Computed values

Compound, Symmetry, Case, Functional, Remark, Formation energy per atom [eV per atom]
LuScO₃, "R3m, No. 160", -, LAK, -, -3.83
Ta₃MoN₂, "P3̄m1, No. 164", "P3̄m1-ordered, unlike-pair fraction 12%", r²SCAN, -, -0.70
Fe₂Pt₃Ni₇, "C2/m, No. 12", -, optB86b-vdW, doubtful: it includes the strain energy of another functional's geometry, -0.12
MgFePdPt, "Pmm2, No. 25", -, r²SCAN, -, -0.49